Simulation summary

Calculations on monoclinic ordered Sn0.5Ge0.5Se2 in C2/m (ε_biax = +1.5% in the (100) plane) with rVV10 yield a mean atomic volume of 25.3 Å3/atom. Calculations on D019 Fe3Sn (+1.8% shear deformation between [11-20] and [0001]) with r²SCAN (remark: doubtful: two programs disagree under PBEsol) yield a d_min(Fe–first shell) of 2.476 Å.